{"formula": "In2Te3", "sg": "P1", "case": "Zn substituting for In (4-fold site), 1 in 14", "xc": "r2SCAN+D3(BJ)", "lattice constant a [Å]": 4.262, "lattice constant b [Å]": 4.347, "lattice constant c [Å]": 10.39, "mean distance from the doped site to its 4 nearest neighbours [Å]": 2.667, "change in volume per atom [%]": -0.668}